oxygen interstitial close to the amorphous Al2O3/amorphous InGa3Zn2O8 interface, depth of 6.9 Å in amorphous InGa3Zn2O8 from interface 2, 2 O neighbor(s) in charge state +2, 1 Ga and 2 In neighbor(s) in charge state -2 / HISS (remark: one site in one model; the same calculation in HSE06 missed its lab check) / +2/+1 trap level above the valence band edge of amorphous InGa3Zn2O8: 1.62 eV / +1/0 trap level above the valence band edge of amorphous InGa3Zn2O8: 1.94 eV